Calculated properties

| Compound | Symmetry | Case | Theory | Average nearest-neighbor distance around N (CN = 4) [angstrom] |
|---|---|---|---|---|
| In2Al2PNSb2 | Pmm2 | superlattice, 1/1 stacking | r²SCAN | 2.202 |